DFT results

Q: What does r2SCAN meta-GGA give for one Cl atom replacing one O atom in amorphous In-Ga-Zn oxide (In:Ga:Zn atomic ratio 3:1:1) (O site originally coordinated by four In atoms at 2.10, 2.18, 2.23 and 2.40 Å) (remark: a learned potential made the glass; not checked against measurements; one site in one model)?
A: The reaction energy of filling the O vacancy (negative if favourable) (from ½Cl2, charge 0 when empty and +1 when filled, Fermi level at the conduction band minimum) is -3.12 eV and the reaction energy of filling the O vacancy (negative if favourable) (from ½Cl2, charge +2 when empty and +1 when filled, Fermi level at the conduction band minimum) is -2.25 eV.

Q: What does r2SCAN meta-GGA give for F_O in a-InGaZnO₄ (cooling rate 3 K/ps) (O site originally coordinated by Zn (1.98 Å) and three In (2.15, 2.17 and 2.19 Å)) (remark: a learned potential made the glass; not checked against measurements; one site in one model)?
A: The reaction energy of filling the O vacancy (negative if favourable) (from ½F2, charge 0 when empty and +1 when filled, Fermi level at the conduction band minimum) is -5.52 eV and the reaction energy of filling the O vacancy (negative if favourable) (from ½F2, charge +2 when empty and +1 when filled, Fermi level at the conduction band minimum) is -4.45 eV.

Task: estimate the HSE06 (relaxed in HSE06) result for substitutional F on the O site in amorphous In-Ga-O (In:Ga = 1:1) (at an O site originally bonded to Ga at 1.82 Å, In at 2.03 Å, Ga at 2.11 Å) (remark: a learned potential made the glass; not checked against measurements; one site in one model).
Answer: reaction energy of filling the O vacancy (negative if favourable) (from ½F2, charge 0 when empty and +1 when filled, Fermi level at the conduction band minimum) -3.62 eV

Task: estimate the DD-PBE0 result for N on O's site in amorphous In-Ga-Zn oxide (In:Ga:Zn = 4:2:3) (at an O site originally bonded to Ga at 1.88 Å, Zn at 2.05 Å, Zn at 2.06 Å, In at 2.41 Å) (remark: a learned potential made the glass; not checked against measurements, and a related check on crystals missed; one site in one model).
Answer: reaction energy of filling the O vacancy (negative if favourable) (from ½N2, charge 0 when empty and -1 when filled, Fermi level at the conduction band minimum) -1.06 eV and reaction energy of filling the O vacancy (negative if favourable) (from ½N2, charge +2 when empty and -1 when filled, Fermi level at the conduction band minimum) -2.23 eV

Task: estimate the r2SCAN meta-GGA result for one N atom replacing one O atom in amorphous In-Ga-Zn oxide (In:Ga:Zn atomic ratio 5:1:3) (threefold O site in the pristine host, with Ga at 1.79 Å, Zn at 1.88 Å and In at 2.10 Å) (remark: a learned potential made the glass; not checked against measurements, and a related check on crystals missed; one site in one model).
Answer: reaction energy of filling the O vacancy (negative if favourable) (from ½N2, charge 0 when empty and -1 when filled, Fermi level at the conduction band minimum) 1.66 eV and reaction energy of filling the O vacancy (negative if favourable) (from ½N2, charge +2 when empty and -1 when filled, Fermi level at the conduction band minimum) 2.73 eV

Task: estimate the r2SCAN meta-GGA result for substitutional Cl on the O site in amorphous Ga-Zn-O (Ga:Zn = 1:5) (O site originally coordinated by Ga (1.84 Å) and three Zn (1.96, 2.06 and 2.15 Å)) (remark: a learned potential made the glass; not checked against measurements; one site in one model).
Answer: reaction energy of filling the O vacancy (negative if favourable) (from ½Cl2, charge 0 when empty and +1 when filled, Fermi level at the conduction band minimum) -2.08 eV and reaction energy of filling the O vacancy (negative if favourable) (from ½Cl2, charge +2 when empty and +1 when filled, Fermi level at the conduction band minimum) -3.16 eV

Q: What does HISS give for N on O's site in amorphous In-Ga oxide (In:Ga = 1:2) (at an O site originally bonded to Ga at 1.85 Å, In at 2.12 Å, In at 2.19 Å, Ga at 2.21 Å) (remark: a learned potential made the glass; not checked against measurements, and a related check on crystals missed; one site in one model)?
A: The reaction energy of filling the O vacancy (negative if favourable) (from ½N2, charge 0 when empty and -1 when filled, Fermi level at the conduction band minimum) is -1.73 eV and the reaction energy of filling the O vacancy (negative if favourable) (from ½N2, charge +2 when empty and -1 when filled, Fermi level at the conduction band minimum) is -3.34 eV.

Q: What does r2SCAN meta-GGA give for one F atom replacing one O atom in amorphous In-Ga-Zn oxide (In:Ga:Zn atomic ratio 1:3:2) (at the position of a host O atom formerly bound to Ga (1.87 Å), Ga (1.87 Å) and Ga (1.88 Å)) (remark: a learned potential made the glass; not checked against measurements; one site in one model)?
A: The reaction energy of filling the O vacancy (negative if favourable) (from ½F2, charge 0 when empty and +1 when filled, Fermi level at the conduction band minimum) is -4.35 eV and the reaction energy of filling the O vacancy (negative if favourable) (from ½F2, charge +2 when empty and +1 when filled, Fermi level at the conduction band minimum) is -5.13 eV.